Simulation summary

At the HSE level, V_O near the a-Al<sub>2</sub>O<sub>3</sub>/a-InGaZnO<sub>4</sub> interface (mixed Ga/In/Zn coordination (1/2/1), 2.5 Å inside a-InGaZnO<sub>4</sub> from interface 2) (remark: one site in one model; the glass itself may hold the carrier; a nearby site is lower; a lower state of another sort isn't counted; not converged with the cell's size; a lower structure may be missing; this method missed its lab check) shows a thermodynamic charge-state transition energy (+2/0) measured from the valence band top of amorphous InGaZnO<sub>4</sub> of 2.23 eV, a (+2/0) charge transition level below the CBM of amorphous InGaZnO<sub>4</sub> of 0.39 eV, a thermodynamic charge-state transition energy (+2/0) measured from the valence band top of amorphous Al<sub>2</sub>O<sub>3</sub> of 2.13 eV and a (+2/0) charge transition level below the CBM of amorphous Al<sub>2</sub>O<sub>3</sub> of 3.31 eV.
According to HSE, substitutional N on the O site plus added F near the a-SiO<sub>2</sub>/a-InGaZnO<sub>4</sub> heterointerface (interface model 2) (3.5 angstroms inside the InGaZnO<sub>4</sub> (amorphous) from interface 1) (remark: one site in one model; includes a wider rearrangement of the stack; an unsure charge correction; this method missed its lab check) has a thermodynamic charge-state transition energy (+4/+3) measured from the valence band top of amorphous InGaZnO<sub>4</sub> of 1.62 eV.
According to HSE, V_O near the a-HfO<sub>2</sub>/a-InGaZnO<sub>4</sub> interface (6.3 angstroms inside the InGaZnO<sub>4</sub> (amorphous) from interface 1) (remark: one site in one model; the glass itself may hold the carrier; a nearby site is lower; a lower state of another sort isn't counted; includes a wider rearrangement of the stack; a lower structure may be missing; this method missed its lab check) has a thermodynamic charge-state transition energy (+2/0) measured from the valence band top of amorphous InGaZnO<sub>4</sub> of 2.40 eV.